compound	symmetry	system	method	remark	result
h-BN	-	Sn<sub>B</sub>, in the growth that favours it most, with chemical potentials relative to the elements of 0 eV for Sn and -1.77 eV for B	r²SCAN+rVV10 with HSE06 band edges	not converged with the cell's size; not checked against measurements	formation energy in the +1 charge state with the Fermi level at the valence band maximum 3.55 eV; formation energy in the 0 charge state with the Fermi level at the valence band maximum 5.78 eV; formation energy in the -1 charge state with the Fermi level at the valence band maximum 8.50 eV; energy of defect formation with the Fermi level at the gap centre 5.74 eV
clean α-Al<sub>2</sub>O<sub>3</sub>(0001) slab	-	F atom (bonded to C; F-C 1.38 Å; one of 2 alike) of intact adsorbed hexafluorobutadiene, coverage 0.73 per nm²	r²SCAN+rVV10	-	vertical position with respect to the top non-H surface atom prior to adsorption 3.4 Å
(Mg, Hf)-codoped w-AlN with Mg on 8.33% and Hf on 8.33% of cation sites	-	stress-free, one quasi-random Al40Mg4Hf4N48 cell, uniform polarization reversal through the layered hexagonal structure	PBEsol	not checked against measurements	polarization reversal barrier 121.7 meV per formula unit; energy of the polarization-reversed state with respect to the starting state, for a fixed dopant arrangement 4.3 meV per formula unit; ferroelectric polarization P<sub>s</sub> along c, half of the total reversal 2P_s 122.9 μC cm⁻²
fcc Cu(001) / Al-terminated CsCl-type NiAl(001) junction	-	listed from the bottom up, matched at 5:4 surface cells, strained by up to 0.7%, each crystal's close-packed rows turned from the last one's by 27°	PBEsol	the same calculation in r2SCAN missed its lab check; an idealized interface	W<sub>adh</sub>, NiAl on Cu 3.03 J/m2
the reaction CH2CCH* → CH2C* + CH* on Ru(0001)	-	-	optB88-vdW//rev-vdW-DF2	not checked against measurements	reaction energy with each species adsorbed separately -0.54 eV
GaSb	F-43m	Sc on Ga's site at the antiphase boundary on (110), charge 0, relative to its site in the bulk	PBEsol on rescaled r²SCAN geometries (VASP)	not checked against measurements	E<sub>site</sub> at d = 1.0 Å from the fault center (neighbors: 1 Ga, 3 Sb) 0.496 eV; relative energy of the site adjacent to 4 antimony atoms at a distance of 3.3 Å from the middle of the fault -0.039 eV
amorphous phase of In-Ga-Zn-O with 3:1:2 cation stoichiometry	-	O atom (neighbours Ga at 1.83 Å (which has 4 O), Zn at 2.08 Å (4 O), In at 2.18 Å (6 O), In at 2.35 Å (6 O)), defect-free, quenched sample 2, rearranged to a lower form, 1 eV broadening, energy scale calibrated to ZnO's measured peak	r²SCAN with half a core hole	not checked against measurements; a learned potential made the glass	absolute height of the 1st of 3 peaks in the oxygen K-edge absorption spectrum 1.17 Mb; O K-edge XAS peak cross-section (peak 2 of 3) 0.99 Mb; O K-edge XANES intensity at the top of peak 3 of 3 (as a cross section) 0.95 Mb
5-layer stack of WSe2 in AbA CaC BcB CaC AbA stacking	-	sites lettered from the bottom, anions in capitals	rev-vdW-DF2	not checked against measurements	vacuum-aligned VBM (upper-side vacuum) -5.150 eV; E<sub>CBM</sub> w.r.t. the vacuum above the top surface -4.090 eV
the gas-phase protolysis Rh(cod)Cp + HI → Rh(cod)I + CpH	-	cod: 1,5-cyclooctadiene	transition-state theory with Eckart tunneling on PW6B95-D3(BJ)//ωB97X-D3(BJ)	the same calculation in ωB97M-V missed its lab check on rates	log₁₀ of the rate coefficient in cm³ molecule⁻¹ s⁻¹ at 100 °C in the high-pressure limit -20.4; log₁₀ of the rate coefficient in cm³ molecule⁻¹ s⁻¹ at 200 °C in the high-pressure limit -19.1; log₁₀ of the rate coefficient in cm³ molecule⁻¹ s⁻¹ at 300 °C in the high-pressure limit -18.2; log₁₀ of the rate coefficient in cm³ molecule⁻¹ s⁻¹ at 400 °C in the high-pressure limit -17.5
gaseous GaCl2(NH3)⁻	-	singlet, in loosely held pieces, anion of: amminedichlorogallium	ωB97X-D3(BJ)	-	minimum interatomic separation between Ga and Cl 2.372 Å; Ga–N separation 4.662 Å
a 5-atom Cu cluster on bare β-Mo2N(001)	-	lowest form found, unreacted with the surface	r²SCAN+rVV10	this method missed its lab check; the slab's magnetism may be an artefact	cluster binding energy per atom vs. separated adatoms on the surface (positive = bound) 0.19 eV; energy required to detach a single atom from the cluster onto the bare surface as an isolated adatom 0.48 eV; E<sub>f</sub>/atom, referenced to the bulk metal 0.41 eV; energy released per atom on forming the adsorbed cluster from free gas-phase atoms (positive if exothermic) 3.73 eV; splitting energy into 3-atom + 2-atom adsorbed clusters 1.18 eV
Mo(cyclo[C(CHCH<sub>3</sub>)CHCHCHCH])/Mo(110)	-	-	r²SCAN+rVV10//rev-vdW-DF2	the same calculation in rev-vdW-DF2 missed its lab check	formation energy referenced to solid Mo and gas-phase CH<sub>4</sub> and H<sub>2</sub> 6.41 eV
NH<sub>3</sub> adsorption complex on clean Pt(111)	-	coverage 0.94 per nm², intact	r²SCAN+rVV10	-	surface distortion energy 0.05 eV; adsorbate distortion energy 0.02 eV; interaction energy of the strained adsorbate and surface in the distortion/interaction analysis -1.38 eV; nonlocal vdW term of the adsorption energy -0.20 eV; adsorption-induced change in zero-point energy 0.12 eV; harmonic wavenumber of the highest-frequency adsorbate mode 3544 cm^-1
an extra Ba atom in amorphous SiO2	-	Fermi level at mid-gap	r²SCAN+rVV10 on r²SCAN geometries	not checked against measurements; a learned potential made the glass	most stable charge state 2 e
NbTe<sub>4</sub>	P4/mcc, #124	r2SCAN structure	r²SCAN+SOC	without dispersion, so weakly bound layers or chains may lie too far apart	G/A (ballistic) across (001) 0.245 ×10¹⁵ S/m²; G/A (ballistic) across (100) 0.111 ×10¹⁵ S/m²; G/A (ballistic) across (110) 0.112 ×10¹⁵ S/m²; G/A (ballistic) across (101) 0.200 ×10¹⁵ S/m²; G/A (ballistic) across (111) 0.174 ×10¹⁵ S/m²
amorphous SiO2	-	one H2 molecule, at one cell's lowest site, centred 3.06 Å from the nearest atom of the undisturbed glass, closest contact H to O 2.78 Å, at rest	r²SCAN+rVV10	a learned potential made the glass	net molecular charge (Bader) 0.00 e; intramolecular bond distance 0.746 Å; maximum displacement magnitude among the glass matrix atoms 0.02 Å; ΔE<sub>strain</sub> of the amorphous host 0.00 eV
ZrSiO<sub>4</sub> (amorphous)	-	reaction Zr-O + H2O → Zr-OH + H-O of one molecule with one Zr-O bond, at one 2.07 Å bond picked for a low transition state, with the attacked Zr bonded to 5 O, and the leaving O to 3 Zr at angles of 99° and 155° to the bond	transition-state theory on r²SCAN+rVV10	not checked against measurements; a learned potential made the glass; other bonds change too; the attacked bond doesn't fully break; no tunnelling or back reaction	log₁₀(k<sub>0</sub>/s⁻¹) at 25 °C, with the zero-point term absorbed into the prefactor k<sub>0</sub> 15.0; log₁₀(k<sub>0</sub>/s⁻¹) at 400 °C, with the zero-point term absorbed into the prefactor k<sub>0</sub> 14.0; log₁₀(k<sub>0</sub>/s⁻¹) at 900 °C, with the zero-point term absorbed into the prefactor k<sub>0</sub> 13.7
CaCuIn2	Cmcm	r2SCAN structure, axes a < c < b	PBEsol	-	Fermi velocity averaged over the Fermi surface 7.85 ×10⁵ m/s
gas-phase reaction MoCl5 + Si(NH2)(OSiH3)3 → Mo(NH2)Cl4 + SiCl(OSiH3)3	-	second reactant: a molecular model of an amino group on oxide; surface modeled: silicon oxynitride	ωB97X-D3(BJ)	-	Δ<sub>r</sub>S(298 K, 1 bar) -0.5 J/(mol K); vibrational zero-point term in Δ<sub>r</sub>H 1.8 kJ/mol
monolayer MoS2, after replacing 5.7 S per nm² by F	-	1.40 nm² cell	r²SCAN+rVV10	a rebuilt layer, which a real surface needn't reach	⟨q<sub>Bader</sub>⟩ before modification, surface Mo sites taking up 1 added F 1.33 e; mean Bader charge of surface Mo bonded to 1 added F, after modification 1.38 e; d<sub>bb</sub>(Mo–S), mean over intact back bonds, before modification, surface Mo bonded to 1 added F 2.403 Å; mean Mo–S back-bond length after modification, intact back bonds of surface Mo bonded to 1 added F 2.411 Å
Si(100) 2×1 with both atoms of every dimer bearing one F	-	etch step (*Si)2(*SiF)Si• + Cl2(g) → (*Si)2(*SiF)SiCl + Cl(g) (the dangling bond taking Cl from Cl2), 1.18 nm² cell	r²SCAN+rVV10	not checked against measurements; other bonds change too; the path was followed in a higher electronic state; without the halogen atom's spin-orbit coupling	energy of the adsorbed product state with respect to the separated reactants -3.47 eV
Cs<sub>5</sub>Hg<sub>19</sub>	I4/m, #87	r2SCAN structure	LAK	-	G/A (ballistic) across (001) 0.123 ×10¹⁵ S/m²; G/A (ballistic) across (100) 0.188 ×10¹⁵ S/m²; G/A (ballistic) across (110) 0.186 ×10¹⁵ S/m²; G/A (ballistic) across (101) 0.164 ×10¹⁵ S/m²; G/A (ballistic) across (111) 0.172 ×10¹⁵ S/m²
polar Pca2₁ Hf<sub>0.5</sub>Zr<sub>0.5</sub>O<sub>2</sub> containing Ca on 3.12% of cation sites together with compensating O-site vacancies on 1.56% of O sites	-	(111) film at +1% biaxial strain, one quasi-random Zr16Hf15CaO63 cell, single domain, axis 1 the long one and 3 along the polarization as counted from fluorite	r²SCAN+rVV10	not checked against measurements	elastic stiffness constant C<sub>11</sub> 345 GPa; elastic stiffness constant C<sub>22</sub> 381 GPa; elastic stiffness constant C<sub>33</sub> 380 GPa; elastic stiffness constant C<sub>23</sub> 123 GPa; elastic stiffness constant C<sub>13</sub> 105 GPa; elastic stiffness constant C<sub>12</sub> 134 GPa
amorphous phase of In-Ga-Zn-O with 4:2:3 cation stoichiometry	-	Zn atom (with a share of the trapped electrons; neighbours O at 1.94, 2.07 and 2.08 Å; nearest metal In at 2.78 Å; 2.22 Å from the defect) at an O vacancy holding one H (charge -1; as H on metal; the missing O was bonded to 2 In and 2 Zn; nearest metals In at 2.1 Å, Zn at 2.2 Å, Zn at 2.3 Å, In at 2.4 Å and In at 2.8 Å)	LAK ΔSCF on r²SCAN geometries	not checked against measurements; a learned potential made the glass; it may ionize in a larger cell; metals trap two of the electrons, and in HSE06 such forms are almost never as stable as charge +1; without the cell's charged background, about 0.2 eV higher per unit of positive charge	Zn 2p BE shift vs. mean Zn BE of the defect-free film -0.39 eV